According to DD-RSH-CAM, the point defect Cr_Pb in rock-salt PbSe (remark: this charge state isn't settled) has a r_min(Cr–Se), charge state q = 0 of 2.73 angstrom and a displacement of Cr from the lattice site in charge state 0 of 0.03 angstrom.